We ran rev-vdW-DF2//r²SCAN+rVV10 on the reaction [C6H6O3P]* + HfCl4 → Cl* + [C6H6O3P]HfCl3* at a full inhibitor layer of phenylphosphonic acid (bound by PhPO3H2 + OH* → PC6H5O3* + H* + H2O; 3.3 per nm²) on a-HfO2 (6.7 OH/nm²) (A = 1.19 nm² per cell) (remark: not checked against measurements; in the adsorbed product the ligand only bridges to the surface; one patch of a glass that a learned potential made) and found that its reaction energy (from the separated reactants to the adsorbed products) is -1.10 eV.